We ran DFT-r2SCAN on tetragonal NiTi$_5$Zn$_4$ (No. 123) and found that its bulk modulus B is 120 GPa.

We ran DFT-r2SCAN on Cr4PuSe8 (R-3m) and found that its minimum chromium–selenium bond distance d$_{min}$ is 2.51 Å and its minimum plutonium–selenium bond distance d$_{min}$ is 2.82 Å.

When tetragonal Sr$_4$Zn (No. 87) is calculated with DFT-r2SCAN, the Zn 3d PDOS per atom integrated over occupied states is 10 and the band center ε_3d − E$_F$ of occupied Zn states is -7.05 eV.

We ran DFT-r2SCAN on hexagonal BiC$_2$SnTi$_4$ (No. 187) and found that its V$_{zz}$ at the Sn nucleus is -33.5 ×10²¹ V/m², its η$_Q$(Sn) is 0.00, its V$_{zz}$ at the C nucleus is 0.23 ×10²¹ V/m², its η$_Q$(C) is 0.00, its V$_{zz}$ at the Bi nucleus is -60.0 ×10²¹ V/m² and its η$_Q$(Bi) is 0.00.

When orthorhombic FP$_3$Sr$_6$ (No. 36) is calculated with r²SCAN+rVV10, the ρλ along the worst axis is 114 ×10⁻¹⁶ Ω m² and the spin polarization of the current is 49 %.

We ran DFT-HSE06 on monoclinic CaSnSr$_2$Te$_4$ (No. 10) and found that its computed minimum direct band gap is 2.32 eV, its bandgap calculated with spin–orbit coupling (SOC) is 2.19 eV and its computed direct band gap with SOC is 2.20 eV.

When monoclinic CsMg$_2$Pb$_2$Rb$_3$ (No. 6) is calculated with DFT-r2SCAN, the Cs 5p PDOS per atom integrated over occupied states is 6.0, the occupied Cs 5p band centre relative to the VBM is -10.00 eV, the Rb 4p PDOS per atom integrated over occupied states is 6.0, the occupied Rb 4p band centre relative to the VBM is -12.66 eV, the Pb 6s PDOS per atom integrated over occupied states is 1.8 and the occupied Pb 6s band centre relative to the VBM is -7.83 eV.

We ran DFT-r2SCAN on tetragonal Al$_{16}$Co$_3$Y$_4$ (No. 123) and found that its yttrium 4d density of states at the Fermi energy per eV per yttrium atom is 0.28, its cobalt 3d density of states at the Fermi energy per eV per cobalt atom is 0.38 and its aluminum 3p density of states at the Fermi energy per eV per aluminum atom is 0.13.